Calculated properties

DFT-r2SCAN run on wurtzite-structure CdSe (P6₃mc) with an In concentration of 1.1×10²¹ cm⁻³, i.e. 6.25% of the Cd replaced, neutral dopant in a periodic supercell, lattice parameters fixed at undoped r2SCAN+rVV10 values, 3m site symmetry (remark: not checked against measurements) finished: mean bond distance between the indium atom and its first neighbours = 2.669 Å, shortest In nearest-neighbor distance = 2.667 Å, maximum nearest-neighbour distance of In = 2.676 Å, off-centre displacement of indium = 0.02 Å, mean bond distance between the atom to be replaced and its first neighbours in the perfect host crystal = 2.642 Å